Crystal  System  Method  Remark  Result
normal Si-Si bond in the near-interface region of SiO₂ on (001)-oriented Si (model 3)  1.6 Å into the Si from interface 1, total charge 0, reaction: Si-Si + H2S → Si-SH + H-Si  r2SCAN+rVV10  one path at one site in one model; an end point may not be fully relaxed; more than one step, with one saddle converged; not checked against measurements  E_a,fwd 2.04 eV
Si dangling-bond defect of the Si_2O≡Si type near the interface of HfSiO₄ on Si(001)  0.7 Å into the Si from interface 1, the upper (001) face of Si against HfSiO4, total charge 0, reaction: Si-H → bare Si + H in a nearby bond  DFT-HSE06  one path at one site in one model; this method missed its lab check  E_a,fwd 2.89 eV; reverse energy barrier 0.84 eV; E_FS − E_IS 2.05 eV
near-interface Al-O bond (regular, non-defective) in the Al₂O₃/In₀.₅Ga₀.₅As(001) stack with the As-terminated substrate  1.0 Å into the amorphous Al2O3 from interface 1, the upper As-terminated (001) face of In0.5Ga0.5As against Al2O3, total charge 0, reaction: Al-O + HCl → Al-Cl + H-O  DFT-r2SCAN  one path at one site in one model; the bonds that change differ from those named; an end point may not be fully relaxed; more than one step, with one saddle converged; the path dips below its start; not checked against measurements  E_a,fwd 1.24 eV
O vacancy near the interface of SiO₂ on the polar faces of 4H-SiC  5.6 Å into the amorphous SiO2 from interface 2, the C face, (000-1), of 4H-SiC against SiO2, total charge 0, reaction: Si-Si + H2 → Si-H + H-Si  DFT-HSE06  one path at one site in one model; not checked against measurements  E_a,fwd 2.48 eV; reverse energy barrier 2.94 eV; E_FS − E_IS -0.46 eV
dangling bond of N3≡Si• type near the GaN(11̄00)/Si₃N₄ interface  4.5 Å into the amorphous Si3N4 from interface 1, total charge 0, reaction: Si• + H2 → Si-H + H  r2SCAN+rVV10  one path at one site in one model; the released atom ends up bonded, not free; not checked against measurements  E_a,fwd 0.44 eV
a-ZrO₂/a-Al₂O₃ interface with a nearby oxygen vacancy  5.2 Å into the amorphous Al2O3 from interface 1, total charge 0, reaction: the O vacancy + H2 → 2 H on its cations  DFT-r2SCAN  one path at one site in one model; not checked against measurements  E_a,fwd 0.51 eV; reverse energy barrier 2.07 eV; E_FS − E_IS -1.56 eV
Si dangling-bond defect of the Si_2O≡Si type near the interface of Al₂O₃ on Si(001)  0.6 Å into the Si from interface 1, the upper (001) face of Si against Al2O3, total charge 0, reaction: Si-H + NH3 → Si-NH2 + H2  r2SCAN+rVV10  one path at one site in one model; the bonds that change differ from those named; not checked against measurements  E_a,fwd 1.00 eV
missing O atom near the interface of amorphous HfO₂ with amorphous SiO₂, atomistic model 2  5.3 Å into the amorphous SiO2 from interface 1, total charge 0, reaction: Si-Si + H2O → Si-OH + H-Si  HISS  one path at one site in one model; not checked against measurements  E_a,fwd 1.14 eV; reverse energy barrier 3.01 eV; E_FS − E_IS -1.87 eV
near-interface Si dangling bond with three Si back-bonds at HfO₂/Si(001)  0.7 Å into the Si from interface 2, the lower (001) face of Si against HfO2, total charge 0, reaction: Si-H + H′2 → Si-H′ + HH′  DFT-r2SCAN  one path at one site in one model; the same calculation in HSE06 missed its lab check  E_a,fwd 1.80 eV; reverse energy barrier 1.45 eV; E_FS − E_IS 0.35 eV
near-interface Ge dangling bond with three Ge back-bonds at GeO₂/Ge(111)  1.0 Å into the Ge from interface 1, total charge 0, reaction: Ge• + H2 → Ge-H + H  DFT-r2SCAN  one path at one site in one model; the released atom ends up bonded, not free; may include a change elsewhere in the stack; the reactants have a lower arrangement; not checked against measurements  E_a,fwd 0.96 eV; E_FS − E_IS 0.09 eV
an O vacancy near the interface of amorphous Al2O3 on amorphous SiO2  6.1 Å into the amorphous SiO2 from interface 1, total charge +1, reaction: among the atoms of Si-H-Si, a step that breaks Si-H and forms O-H  HISS  one path at one site in one model; a more direct path may be much lower; may include a change elsewhere in the stack; more than one step, with one saddle converged; a lower spin state wasn't relaxed; not checked against measurements  E_a,fwd 3.63 eV; reverse energy barrier 1.20 eV
ordinary near-interface O atom in the a-Al₂O₃/SnO(001) system  3.8 Å into the amorphous Al2O3 from interface 1, total charge +1, reaction: O-H → H on another O, sought towards the channel's middle  HISS  one path at one site in one model; not checked against measurements  E_a,fwd 0.29 eV; reverse energy barrier 2.18 eV; E_FS − E_IS -1.89 eV